First-principles data

CaB2PtO6 (R-3) by PW91 -> calculated minimum direct band gap 2.348 eV
Ga2AlP3 (P3m1), -1% uniaxial strain along [0001] by PBE0@PBE -> calculated minimum direct band gap 3.380 eV
CdHgZn₂S₄ (P3m1, No. 156), +2% biaxial strain in the (0001) plane by GGA-PBE -> calculated minimum direct band gap 0.727 eV
rutile MgF₂ (P4₂/mnm, No. 136), at 5 GPa by GW (G0W0 from PBEsol) -> calculated minimum direct band gap 11.79 eV [observed: MgF2 (P42/mnm) at ambient pressure: band gap 12.2 eV]